When the neutral v_{Ge} defect (next to 3 Ge and 6 Sc) in orthorhombic Sc₃Ge₄ (Cmcm) (Sc-rich case, periodic cell with 42 atoms) is calculated with PET-OMAD-S (machine-learned potential), the formation energy is 0.11 eV.